Sc6FeZn5 (C2/m)
functional: WC
DOS within ~0.4 eV of E_F: 0.721 states/eV per atom